First-principles data

LAK + Landauer transport predicts that an interstitial N solute at the symmetric Σ5 (210) grain boundary with tilt axis [001] in CsCl-structure NiAl (5.45 solute atoms per nm²) (remark: the same calculation in r2SCAN missed its lab check on pure metals' clean boundaries; the solute changed the boundary's structure; may not be converged) has a solute contribution to the specific grain boundary resistance of 1.06 fΩ m², a RA of 1.91 fΩ m², a R̄ of 66.0 % and a Landauer G/A of 0.3447 ×10¹⁵ S/m².
r2SCAN + Landauer transport gives S-decorated Σ11 (113)[1$\bar{1}$0] STGB of FCC Rh (interstitial, 1.19 solute atoms per nm²) (remark: this method missed its lab check on pure metals' clean boundaries; may not be converged) a solute contribution to the specific grain boundary resistance of 0.039 fΩ m², a RA of 0.233 fΩ m², a R̄ of 35.5 % and a Landauer G/A of 1.523 ×10¹⁵ S/m².
PBEsol + Landauer transport gives interstitial C at the asymmetric 52.2° grain boundary (3 -4 0)/(2 -11 10) (Σ75) in bcc Mo (site ranked 42 of 140 from the most stable by a learned potential, 0.67 solute atoms per nm²) (remark: the same calculation in r2SCAN missed its lab check on pure metals' clean boundaries) a solute contribution to the specific grain boundary resistance of 0.025 fΩ m², a RA of 0.932 fΩ m², a mean reflection coefficient for electrons arriving from the (3 $\bar{4}$ 0) grain of 53.5 %, a mean reflection coefficient for electrons arriving from the (2 $\bar{1}$1 10) grain of 52.8 % and a Landauer G/A of 0.5701 ×10¹⁵ S/m².
r2SCAN + Landauer transport predicts that Mn at the (221)[1$\bar{1}$0] Σ9 STGB of fcc Ir (substituting for Ir, 1.13 solute atoms per nm²) (remark: this method missed its lab check on pure metals' clean boundaries; what a magnetic solute adds depends strongly on the functional; may not be converged) has a solute contribution to the specific grain boundary resistance of 0.060 fΩ m², a RA of 0.694 fΩ m², a R̄ of 57.6 % and a Landauer G/A of 0.8299 ×10¹⁵ S/m².
PBEsol + Landauer transport predicts that S at the (10-11)[1-210] symmetric tilt grain boundary in hcp Ru (substituting for Ru, 2.53 solute atoms per nm²) (remark: the same calculation in r2SCAN missed its lab check on pure metals' clean boundaries; may not be converged) has a solute contribution to the specific grain boundary resistance of 0.313 fΩ m², a RA of 0.597 fΩ m², a R̄ of 49.1 % and a Landauer G/A of 0.8226 ×10¹⁵ S/m².
LAK + Landauer transport predicts that C at the Σ27 (115)[1-10] symmetric tilt grain boundary in fcc Cu (interstitial, 3.01 solute atoms per nm²) (remark: the same calculation in r2SCAN missed its lab check on pure metals' clean boundaries; may depend on the cell's size; the solute changed the boundary's structure; may not be converged) has a solute contribution to the specific grain boundary resistance of 0.245 fΩ m², a RA of 0.369 fΩ m², a R̄ of 29.4 % and a Landauer G/A of 0.7957 ×10¹⁵ S/m².
LAK + Landauer transport predicts that Al-site Mg in the Σ5 (310)/[001] symmetric tilt GB of RuAl with the CsCl structure (1.18 solute atoms per nm²) (remark: the same calculation in r2SCAN missed its lab check on pure metals' clean boundaries; may not be converged) has a solute contribution to the specific grain boundary resistance of 0.040 fΩ m², a RA of 2.61 fΩ m², a R̄ of 77.2 % and a Landauer G/A of 0.2961 ×10¹⁵ S/m².
LAK + Landauer transport gives P substituting for Sc at the Σ11 (113)[1-10] symmetric tilt grain boundary in L12 Al3Sc (0.9 solute atoms per nm²) (remark: the same calculation in r2SCAN missed its lab check on pure metals' clean boundaries; may not be converged) a solute contribution to the specific grain boundary resistance of -0.24 fΩ m², a RA of 1.54 fΩ m², a R̄ of 46.7 % and a Landauer G/A of 0.3041 ×10¹⁵ S/m².